Computed values

dissociation of one N(CH$_{3}$)$_{2}$ ligand from adsorbed Mo((CH$_{3}$)$_{3}$CN)2(N(CH$_{3}$)$_{2}$)2, giving Mo((CH$_{3}$)$_{3}$CN)2(N(CH$_{3}$)$_{2}$)* and N(CH$_{3}$)$_{2}$*, on Mo(110) at a CO precoverage of 9.1 nm⁻², 1.75 nm² cell; r²SCAN+rVV10//rev-vdW-DF2 (remark: the same calculation in rev-vdW-DF2 missed its lab check on clean surfaces' barriers; any barrier to entering the layer is left out); apparent activation barrier, referenced to the gas-phase reactant -1.42 eV
decomposition of surface-bound Ir(CH$_{2}$CHCH$_{2}$)$_{3}$ to surface-bound Ir(CH$_{2}$CHCH$_{2}$)$_{2}$(CH$_{2}$CHCH) and H on Ir(211) with 7.7 coadsorbed CO per nm², 1.82 nm² cell; r²SCAN+rVV10//rev-vdW-DF2 (remark: the same calculation in rev-vdW-DF2 missed its lab check on clean surfaces' barriers; any barrier to entering the layer is left out); apparent activation barrier, referenced to the gas-phase reactant -2.36 eV
the reaction CH3CH2I* → C2H5* + I* on Rh(111) precovered with 1.9 (MeCp) per nm², 1.57 nm² cell; r²SCAN+rVV10//rev-vdW-DF2 (remark: the same calculation in rev-vdW-DF2 missed its lab check on clean surfaces' barriers; any barrier to entering the layer is left out; the slab's lower magnetic state isn't used); apparent activation barrier, referenced to the gas-phase reactant -0.98 eV
the reaction SiI3OCH(CH3)2* → SiI2OCH(CH3)2* + I* on Si/Ti-terminated Ti5Si3(0001); rev-vdW-DF2 (remark: this method missed its lab check; the program warned about an electronic state; it probably has a faster way to split); apparent activation barrier, referenced to the gas-phase reactant -3.22 eV
reaction Pt(CH2CHCH2)2* → Pt(CH2CHCH2)* + CH2CHCH2* on Si-terminated PtSi(011) (axes b < a < c) precovered with 15.8 Si per nm², 1.58 nm² cell; RPBE//rev-vdW-DF2 (remark: the barrier may be far too high, as the path may not begin at the reactant's lowest pose; the surface itself rearranges; the search may have missed a lower arrangement of the layer); apparent activation barrier, referenced to the gas-phase reactant -0.73 eV
reaction Ru(C6H6)(tmm)* → Ru(CH2C(CH)CH2)(C6H6)* + H* on Ru(0001) precovered with 10.1 O per nm², 1.59 nm² cell, tmm: trimethylenemethane; rev-vdW-DF2 (remark: this method missed its lab check on clean surfaces' barriers; any barrier to entering the layer is left out); apparent activation barrier, referenced to the gas-phase reactant 0.03 eV
reaction Cu(dmap)2* → Cu(dmap)* + dmap* on Al-terminated θ-CuAl2(001) precovered with 5.5 C2H5 per nm², 1.83 nm² cell, dmap: 1-dimethylamino-2-propoxide; rev-vdW-DF2 (remark: this method missed its lab check on clean surfaces' barriers; the surface itself rearranges; the layer rearranges into a higher form than its reference, and a lower one may exist; any barrier to entering the layer is left out); apparent activation barrier, referenced to the gas-phase reactant -0.43 eV
the reaction AlH3(N(CH3)3)* → AlH2(N(CH3)3)* + H* on Al/Sc-terminated Al3Sc(111) precovered with 2.5 Me-amd per nm², 2.03 nm² cell, Me-amd: N,N'-dimethylacetamidinate; optB88-vdW//rev-vdW-DF2 (remark: the same calculation in rev-vdW-DF2 missed its lab check on clean surfaces' barriers; the layer rearranges into a higher form than its reference, and a lower one may exist); apparent activation barrier, referenced to the gas-phase reactant -1.13 eV
reaction IrCl(CO)3* → IrCl(CO)2* + CO* on Si-terminated IrSi(011) (axes b < a < c) precovered with 7.6 Cl per nm², 1.57 nm² cell; r²SCAN+rVV10//rev-vdW-DF2 (remark: the same calculation in rev-vdW-DF2 missed its lab check on clean surfaces' barriers; the layer rearranges into a higher form than its reference, and a lower one may exist); apparent activation barrier, referenced to the gas-phase reactant -0.65 eV; change in apparent activation energy relative to the clean surface, both measured from the gas phase 2.76 eV
the reaction SiH2I2* → SiH2I* + I* on Ni-terminated δ-Ni2Si(100) (axes b < a < c) precovered with 22.9 Ni per nm², 1.05 nm² cell; r²SCAN+rVV10//rev-vdW-DF2 (remark: the same calculation in rev-vdW-DF2 missed its lab check on clean surfaces' barriers; may include the slab's own magnetism; the saddle is mainly another motion than the bond's breaking; further bonds break past the saddle); apparent activation barrier, referenced to the gas-phase reactant -1.53 eV
SiH$_{3}$N(CH$_{3}$)$_{2}$* → SiH$_{2}$N(CH$_{3}$)$_{2}$* + H* on Ni/Si-terminated NiSi(111) with 1.9 acac per nm², 1.54 nm² cell, acac: acetylacetonate; rev-vdW-DF2 (remark: this method missed its lab check on clean surfaces' barriers; the saddle has no imaginary mode on a rigid slab); apparent activation barrier, referenced to the gas-phase reactant -0.13 eV
reaction Ti(N(CH3)2)3(Cp)* → Ti(N(CH3)2)2(Cp)* + N(CH3)2* on Si-terminated C54-TiSi2(111) precovered with 17.6 Ti per nm², 1.82 nm² cell; rev-vdW-DF2 (remark: this method missed its lab check on clean surfaces' barriers; the surface itself rearranges); apparent activation barrier, referenced to the gas-phase reactant -3.04 eV
reaction Ru(acac)2(CO)2* → Ru(acac)(CO)2* + acac* on Al-terminated RuAl(100) precovered with 14.9 Al per nm², 1.61 nm² cell, acac: acetylacetonate; RPBE//rev-vdW-DF2 (remark: the layer is metastable; DFT didn't follow the whole path); apparent activation barrier, referenced to the gas-phase reactant 0.69 eV
dissociation of adsorbed AlH(CH$_{3}$)$_{2}$ into adsorbed AlH(CH$_{3}$) and CH$_{3}$ on Al-terminated Al$_{3}$Ta(110) with 5.7 preadsorbed I atoms per nm², 1.4 nm² cell; RPBE//rev-vdW-DF2 (remark: the layer rearranges into a higher form than its reference, and a lower one may exist; any barrier to entering the layer is left out; only an estimate, as no saddle converged; further bonds break past the saddle); apparent activation barrier, referenced to the gas-phase reactant 0.18 eV
SiH$_{2}$I$_{2}$(ads) → SiH$_{2}$I(ads) + I(ads) on MoSi$_{2}$(112) (tetragonal, Si termination, F precoverage 14.5 nm⁻²), 1.24 nm² cell; optB88-vdW//rev-vdW-DF2 (remark: the same calculation in rev-vdW-DF2 missed its lab check on clean surfaces' barriers; the layer has a lower arrangement that the search missed; the surface itself rearranges; the layer rearranges into a higher form than its reference, and a lower one may exist; may include a further rebuilding of the surface; only an estimate, as no saddle converged); apparent activation barrier, referenced to the gas-phase reactant 4.02 eV; change in apparent activation energy relative to the clean surface, both measured from the gas phase 4.50 eV
Si$_{3}$H$_{8}$* → SiH$_{3}$SiHSiH$_{3}$* + H* on TaSi$_{2}$(10-12), Si-terminated, 7.9 CH$_{3}$ nm⁻² precoverage, 1.53 nm² cell; RPBE//rev-vdW-DF2 (remark: the layer has a lower arrangement that the search missed; the saddle has no imaginary mode on a rigid slab; the surface itself rearranges; counts from the reactant's rearranged layer; the top may be too high, as its layer is in a higher form than the reactant's; any barrier to entering the layer is left out; the saddle is mainly another motion than the bond's breaking; further bonds break past the saddle); apparent activation barrier, referenced to the gas-phase reactant 3.27 eV
Al(C$_{2}$H$_{5}$)$_{3}$* → Al(C$_{2}$H$_{5}$)$_{2}$* + C$_{2}$H$_{5}$* on the (110) face of IrAl, Al/Ir-terminated, with 2.9 PF$_{3}$ nm⁻² preadsorbed, 1.02 nm² cell; RPBE//rev-vdW-DF2 (remark: the barrier may be far too high, as the path may not begin at the reactant's lowest pose; the saddle has no imaginary mode on a rigid slab); apparent activation barrier, referenced to the gas-phase reactant 1.38 eV
decomposition of SiH$_{4}$* to SiH$_{3}$* + H* over silicon-terminated Mo$_{3}$Si(110) with preadsorbed oxygen (17.7 atoms/nm²), 1.35 nm² cell; optB88-vdW//rev-vdW-DF2 (remark: the same calculation in rev-vdW-DF2 missed its lab check on clean surfaces' barriers; the layer has a lower arrangement that the search missed; the surface itself rearranges; the layer rearranges into a lower form than its reference; may include a further rebuilding of the surface; a reactant or product has no intact minimum); apparent activation barrier, referenced to the gas-phase reactant 1.58 eV; change in apparent activation energy relative to the clean surface, both measured from the gas phase 2.63 eV
the reaction Si3H8* → SiH3SiH2* + SiH3* on Si-terminated NbSi2(10-12) precovered with 16.9 Nb per nm², 1.53 nm² cell; rev-vdW-DF2 (remark: this method missed its lab check on clean surfaces' barriers; the surface itself rearranges; the layer rearranges into a lower form than its reference; the layer is metastable; only an estimate, as no saddle converged; a reactant or product has no intact minimum); apparent activation barrier, referenced to the gas-phase reactant -2.44 eV
reaction Al(N(CH$_{3}$)$_{2}$)2(EtCp)* → Al(N(CH$_{3}$)$_{2}$)(EtCp)* + N(CH$_{3}$)$_{2}$* on Al-terminated Ni$_{2}$Al$_{3}$(10-11); r²SCAN+rVV10//rev-vdW-DF2 (remark: the same calculation in rev-vdW-DF2 missed its lab check; the barrier may be far too high, as the path may not begin at the reactant's lowest pose); apparent activation barrier, referenced to the gas-phase reactant -2.70 eV
the reaction WOF4* → WF4* + O* on Si-terminated tetragonal WSi2(112) precovered with 14.5 Si per nm², 1.24 nm² cell; optB88-vdW//rev-vdW-DF2 (remark: the same calculation in rev-vdW-DF2 missed its lab check on clean surfaces' barriers; the search may have missed a lower arrangement of the layer; only an estimate, as no saddle converged); apparent activation barrier, referenced to the gas-phase reactant -0.37 eV
dissociation of adsorbed Al(CH$_{3}$)$_{3}$ into adsorbed Al(CH$_{3}$)$_{2}$ and CH$_{3}$ on Al-terminated Al$_{3}$Ti(110) with 15.0 preadsorbed F atoms per nm², 1.4 nm² cell; r²SCAN+rVV10//rev-vdW-DF2 (remark: the same calculation in rev-vdW-DF2 missed its lab check on clean surfaces' barriers; the layer has a lower arrangement that the search missed; the saddle has no imaginary mode on a rigid slab; the surface itself rearranges; may include a further rebuilding of the surface; any barrier to entering the layer is left out; the saddle is mainly another motion than the bond's breaking); apparent activation barrier, referenced to the gas-phase reactant -0.31 eV